| Formula | Space group | Case | Theory | Remark | Specific surface energy [J/m2] |
|---|---|---|---|---|---|
| CaLa3Sb4S12 | #1 | (10-1) face | DFT (r2SCAN) | - | 0.18 |
| LiBeSb | #216 | (210) face | r2SCAN+rVV10 | - | 1.10 |
| SiB6CP6 | #160 | (01-18) face | r2SCAN+rVV10 | may be polar | 2.63 |
| Mo4Cr4Mn4Si23 | #5 | (110) face, non-spin-polarized | DFT (r2SCAN) | may be polar | 2.15 |